With r2SCAN+rVV10, we obtain for Ga+Ta co-substituted HfO2 with the tetragonal P42/nmc structure (cation-site fractions: 12.5% Ga, 12.5% Ta) (stress-free, one quasi-random Hf24Ga4Ta4O64 cell) (remark: the tetragonal cell is distorted, and is tetragonal only on average) an effective coordination of O atoms of 2.9 and an average first-shell bond length of O of 2.068 Å.
With r2SCAN+rVV10, we obtain for polar orthorhombic (Pca21) Hf0.5Zr0.5O2 with Ce on 6.25% of the cation sites (clamped to the polar phase's (001) plane at +2% biaxial strain, in its own lowest orientation, one quasi-random Hf15Zr15Ce2O64 cell) an effective coordination of O atoms of 3.3 and an average first-shell bond length of O of 2.154 Å.
With r2SCAN+rVV10, we obtain for tetragonal (P42/nmc) Hf0.5Zr0.5O2 with Sc on 6.25% of the cation sites and compensating vacancies on 1.56% of the O sites (clamped to the polar phase's (001) plane at -3% biaxial strain, in its own lowest orientation, one quasi-random Hf15Zr15Sc2O63 cell) an effective coordination of O atoms of 3.4 and an average first-shell bond length of O of 2.132 Å.
With r2SCAN+rVV10, we obtain for La,Ta co-doped antipolar orthorhombic Pbca HfO2 with 12.5% La and 12.5% Ta on the cation sites (stress-free, one quasi-random Hf24La4Ta4O64 cell) an effective coordination of O atoms of 3.2 and an average first-shell bond length of O of 2.135 Å.